| crystal | system | theory | remark | result |
|---|---|---|---|---|
| loss of H⁺ from [Mg(C$_3$H$_3$O$_4$)(H$_2$O)$_4$]⁺ to give [Mg(C$_3$H$_2$O$_4$)(H$_2$O)$_4$] in water | ligand, in any protonation state: malonate | r2SCAN-D4/SMD//B3LYP-D4 with 12 explicit outer waters | the same calculation in ωB97M-V/SMD missed its lab check; the method's mean absolute error on like measurements is 2.6 log units | acid dissociation constant (pKa) at 25 °C 5.2 |
| the aqueous equilibrium [Ru(C2H8N2)(H2O)4]²⁺ ⇌ [Ru(C2H8N2)(OH)(H2O)3]⁺ + H⁺ | ligand, in any protonation state: ethylenediamine | LC-ωPBE-D3(BJ)/SMD//B3LYP-D4 with no outer waters and a literature proton hydration energy | the same calculation in ωB97M-V/SMD missed its lab check; the method's mean absolute error on like measurements is 4.1 log units | acid dissociation constant (pKa) at 25 °C 13.3 |
| acid–base equilibrium [Ga(C$_3$H$_4$N$_2$)$_2$(H$_2$O)$_4$]³⁺ ⇌ H⁺ + [Ga(C$_3$H$_4$N$_2$)$_2$(OH)(H$_2$O)$_3$]²⁺ in aqueous medium | ligand, in any protonation state: pyrazole | PBE0-D3(BJ)/SMD//B3LYP-D4 with 12 explicit outer waters | the same calculation in ωB97M-V/SMD missed its lab check; the method's mean absolute error on like measurements is 2.2 log units | acid dissociation constant (pKa) at 25 °C 2.7 |
| acid ionization of [TeCl(OH)$_3$(H$_2$O)$_2$] to [TeOCl(OH)$_2$(H$_2$O)]⁻ and H⁺ with loss of H$_2$O in aqueous solution | - | PBE0-D3(BJ)/SMD//B3LYP-D4 with no outer waters and a literature proton hydration energy | the same calculation in ωB97M-V/SMD missed its lab check; the method's mean absolute error on like measurements is 4.1 log units | acid dissociation constant (pKa) at 25 °C 6.5 |
| acid dissociation [Fe(C$_{10}$H$_{13}$N$_2$O$_8$)(H$_2$O)] ⇌ [Fe(C$_{10}$H$_{12}$N$_2$O$_8$)(H$_2$O)]⁻ + H⁺ in water | ligand, in any protonation state: ethylenediaminetetraacetate | PBE0-D3(BJ)/SMD//B3LYP-D4 with 12 explicit outer waters | the same calculation in ωB97M-V/SMD missed its lab check; the method's mean absolute error on like measurements is 2.2 log units | acid dissociation constant (pKa) at 25 °C 0.0 |
| acid dissociation [Ce(C$_{10}$H$_{13}$N$_2$O$_8$)(H$_2$O)$_2$] ⇌ [Ce(C$_{10}$H$_{12}$N$_2$O$_8$)(H$_2$O)$_2$]⁻ + H⁺ in water | ligand, in any protonation state: ethylenediaminetetraacetate | ωB97M-V/C-PCM//B3LYP-D4 with no outer waters and a literature proton hydration energy | the same calculation in ωB97M-V/SMD missed its lab check | acid dissociation constant (pKa) at 25 °C -1.2 |
| the aqueous equilibrium [Sn(C3H2O4)(H2O)2] ⇌ [Sn(C3H2O4)(OH)]⁻ + H2O + H⁺ | ligand, in any protonation state: malonate | LC-ωPBE-D3(BJ)/SMD//B3LYP-D4 with no outer waters and a literature proton hydration energy | the same calculation in ωB97M-V/SMD missed its lab check; the method's mean absolute error on like measurements is 4.1 log units | acid dissociation constant (pKa) at 25 °C 3.1 |
| acid ionization of [Ba(C$_2$H$_6$O$_7$P$_2$)(H$_2$O)$_7$] to [Ba(C$_2$H$_5$O$_7$P$_2$)(H$_2$O)$_6$]⁻ and H⁺ with loss of H$_2$O in aqueous solution | ligand, in any protonation state: 1-hydroxyethane-1,1-diphosphonate | ωB97M-V/SMD//B3LYP-D4 with no outer waters and a literature proton hydration energy | this method missed its lab check; the method's mean absolute error on like measurements is 4.1 log units | acid dissociation constant (pKa) at 25 °C 7.2; standard reaction free energy ΔG° at 25 °C 41.3 kJ mol⁻¹ |